First-principles data

Calculations on tetragonal Co2SiO4 (cobalt orthosilicate) (I-42d, no. 122) (kelvin: 600) with PBEsol+DMFT at 600 K, paramagnetic yield a DMFT band gap in the paramagnetic phase of 4.2 eV, a largest screened local moment along one axis from paramagnetic DMFT of 2.9 μB and a largest DMFT instantaneous on-site magnetic moment (z component) of 2.90 μB.

With DD-r2SCANH with spin-orbit coupling, we obtain for tetragonal LiCuO (I4/mmm, no. 139) a theoretical bandgap energy of 2.82 eV.

Calculations on monoclinic Be2(HSO4)2(SO4) (C2, no. 5) with GGA-PBE yield a crystallographic density D_x of 1.96 g/cm³, an energy above the lowest-energy combination of other phases of 31 meV/atom and a cohesive energy per atom of 4.62 eV per atom.

With an independent-particle absorption spectrum (r2SCAN+U, shifted to HSE06's gap), we obtain for trigonal Ni2P2O7 (nickel(II) pyrophosphate) (P-31m, no. 162) (gap: HSE06, wavelength: 589, thickness: 500) a theoretical absorption onset relative to the band gap of 0.05 eV, a spread of the absorption onset energy E_onset between polarisations of 0.14 eV, an α at λ = 589 nm of 0.00 per μm, a maximum theoretical power conversion efficiency (PCE) of a solar absorber layer 500 nm thick of 0.0 %, a refractive index at 589 nm of 1.69 and a birefringence (λ = 589 nm) of 0.038.